Task: estimate the PBEsol result for a 6-atom Mo cluster on α-cristobalite SiO2(101) with 4.9 Si-CH3 per nm² (lowest form found, unreacted with the surface) (remark: the same calculation in r2SCAN+rVV10 missed its lab check; rests on an intact structure that is metastable against reacting with the surface).
Answer: binding energy per atom relative to isolated adatoms (positive = bound) 3.89 eV, ΔE for detaching one adatom to infinite separation on the surface 5.27 eV, formation energy per atom with respect to bulk metal 3.11 eV, E_b = (E_slab + n E_atom − E_cluster/slab)/n 4.01 eV, E_4 + E_2 − E_N (adsorbed clusters, N the total number of atoms) 5.60 eV and E_3 + E_3 − E_N (adsorbed clusters, N the total number of atoms) 7.63 eV

Task: estimate the r2SCAN+rVV10 result for AlH3(NMe3) adsorbed on bare Mo(110) (coverage 0.89 per nm², intact) (remark: at best metastable, as a reacted form is lower in r2SCAN+rVV10).
Answer: substrate deformation energy E_def,sub 0.21 eV, adsorbate contribution to the deformation energy 0.87 eV, interaction energy (E_int) of the distorted fragments, adsorbate and surface -5.03 eV and nonlocal dispersion contribution to the adsorption energy -0.50 eV

Task: estimate the r²SCAN result for an In atom (bonded to 6 O and 1 H; to 6 O without the defect; 2.27 Å from the defect) at interstitial H (charge -1; as H on metal; nearest metals In at 1.9 Å, Zn at 1.9 Å, In at 2.3 Å, Ga at 3.1 Å and In at 3.3 Å) in low-density a-InGaZnO4 (ρ = 4.75 g/cm³) (remark: not checked against measurements; a learned potential made the glass; usually not the lowest form at this charge; includes a lasting rearrangement of the glass; without the cell's charged background, about 0.2 eV higher per unit of positive charge; with the core hole its sign may differ).
Answer: initial-state ΔBE(In 1s) vs. the In mean in the defect-free film 0.12 eV and initial-state In 1s core-level binding energy shift relative to the same atom in the defect-free structure 0.37 eV

Task: estimate the RPBE ΔSCF on r2SCAN+rVV10 geometries result for a Si atom (bonded to 2 H and 2 I) of intact adsorbed SiH2I2 on pristine iridium (111) substrate (coverage 0.98 per nm²) (remark: not checked against measurements; at best metastable, as a reacted form is lower).
Answer: Si 2p3/2 CLS (reference: Si bonded to 2 H and 2 I in SiH2I2 gas, adsorbate-free surface WF added) -1.61 eV

Q: What does rev-vdW-DF2//r2SCAN+rVV10 give for AlMe3 adsorbed on bare amorphous HfO2 (coverage 0.84 per nm², intact) (remark: not checked against measurements; one small patch, and a learned potential made the glass)?
A: The E_ads (vs. ½ Al2Me6) is -1.59 eV.

Task: estimate the r2SCAN + T-matrix and Boltzmann transport result for Mn on Al's site in α-Al2O3 (space group R-3c) (charge +1, 3 unpaired electrons, no free-carrier scattering, 1e20 defects/cm³, averaged over directions) (remark: this method missed its lab check on dopants that give free carriers; leaves out scattering by the defect's spin or reorientation).
Answer: LTC at 300 K with the defect modelled solely by its mass difference ΔM 36.6 W/(m K)

Task: estimate the HSE06 (partly with r2SCAN force constants) + T-matrix and Boltzmann transport result for phosphorus substituting for gallium in α-Ga2O3 (neutral, 1e20 defects/cm³, averaged over directions) (remark: the same calculation in r2SCAN missed its lab check).
Answer: phonon thermal conductivity at 300 K with mean free paths limited to 20 nm by boundary scattering 5.13 W/(m K), phonon thermal conductivity at 300 K with mean free paths limited to 100 nm by boundary scattering 7.54 W/(m K) and phonon thermal conductivity at 300 K with mean free paths limited to 1000 nm by boundary scattering 10.8 W/(m K)

Q: What does HSE06 on r2SCAN+rVV10 geometries give for polar orthorhombic (Pca21) ZrO2 ((111) film at +1% biaxial strain) (remark: not checked against measurements)?
A: The calculated bandgap energy is 5.5 eV.

Task: estimate the LDA result for planar-constrained hexagonal h-ZnO with 16.7% of the cations replaced by Mg (stress-free, one quasi-random Zn40Mg8O48 cell) (remark: not checked against measurements).
Answer: a 3.389 Å and c 4.358 Å

Task: estimate the rev-vdW-DF2 result for As in place of one Mo atom 2.4 Å below the Si-terminated Mo3Si(110) surface (remark: this method missed its lab check on pure metals).
Answer: E_form(As_Mo) with respect to AsH3(g) − 3/2 H2(g) and solid Mo 1.03 eV and impurity segregation energy, E(this site) − E(same site type 4.1 Å deep) 0.09 eV

Task: estimate the r2SCAN+rVV10 result for the etch step (*Si)3SiH + HF(g) → (*Si)2SiHF + *SiH (HF breaking the Si-Si back bond) on Si(111) covered by 1 ML H (one per top Si atom) (1.15 nm² cell).
Answer: r(Si-F) at the TS, bond formed 1.91 Å, r(Si-H) at the TS, bond formed 1.77 Å, r(F-H) at the TS, bond broken 1.16 Å, Si-Si distance at the transition state, a bond that the reaction breaks 2.77 Å and lower bound on the imaginary frequency of the transition state 883 cm⁻¹

Task: estimate the r2SCAN+rVV10 result for TiO2:Mg,F (α-PbO2 structure, 1 Mg_Ti and 2 F_O per cell of 16 f.u.) (lowest arrangement found, stress-free, space group C2) (remark: not checked against measurements; the α-PbO2-type cell's phonons weren't tested).
Answer: shortest cell length 4.533 Å, second-longest unit-cell edge 4.905 Å, maximum lattice parameter 5.508 Å, V per formula unit 30.62 Å³ and greatest distance of any atom from its ideal site 0.12 Å

Task: estimate the RPBE//rev-vdW-DF2 result for SiHF2* → SiF2* + H* on the Si-terminated C54-TiSi2(111) surface (remark: not checked against measurements).
Answer: reaction energy for separately adsorbed reactants and products -0.05 eV

Task: estimate the r²SCAN result for sodium in an interstitial position in cubic BN (charge +1).
Answer: on-site IFC of Na (isotropic) 45.0 eV/Å²

Task: estimate the harmonic transition-state theory on optB88-vdW//rev-vdW-DF2 result for the surface reaction Al(N(CH3)2)Br(ads) → Al(N(CH3)2)(ads) + Br(ads) on Al3Ta(110) with Al termination (remark: the same calculation in rev-vdW-DF2 missed its lab check on barriers).
Answer: log10 of the rate constant of the forward reaction in s⁻¹ at 200 °C 5.6, log10 of the rate constant of the forward reaction in s⁻¹ at 300 °C 6.9, log10 of the rate constant of the forward reaction in s⁻¹ at 400 °C 7.7 and log10 of the backward rate constant in site⁻¹ s⁻¹ at 300 °C and unit coverages 12.9

Task: estimate the optB88-vdW//rev-vdW-DF2 result for the dissociation step *CH3N(C)CH2 → *CH3NC + *CH2 on the (111) facet of Cu (remark: not checked against measurements).
Answer: reaction energy for separately adsorbed reactants and products 0.05 eV